DFT results

Task: estimate the DFT-r2SCAN result for BaTiSe3 (space group Cmc21).
Answer: V/N 26 Å3/atom

Q: What does r²SCAN+rVV10 give for RbBa3Hf3O8F3 (space group P4/nmm)?
A: The closest approach in energy of the top valence band to the next lower band around the VBM is 0.00 eV, the minimum eigenvalue of the hole effective-mass tensor is 1.20 m₀, the energy separation between the VBM and the opposite-spin valence band edge is 0.00 eV and the splitting between the top two valence bands at the VBM is 0.00 eV.

Q: What does r²SCAN+rVV10 give for AlSe2 (space group P-3m1)?
A: The magnetic moment is 0.0 μB per atom.

Q: What does r²SCAN+rVV10 give for Bi<sub>12</sub>TaO<sub>20</sub> (space group No. 197)?
A: The V/N is 16 Å3/atom.